Computed values

Crystal, Space group, System, Theory, Remark, Surface energy [J/m²]
BaSr2Mg2In2, R-3m, "(11-20) surface, 13.0 Å film", SG4, doubtful: it includes the strain energy of another functional's geometry, 0.67
Ir6Zr2B (111), #225, 9.3-Å-thick slab, MACE-MPA-0 (machine-learned potential), -, 2.36